First-principles data

a cubic Laves phase Os₂Th(111) slab was studied in PBE, where its work function φ equals 2.93 eV.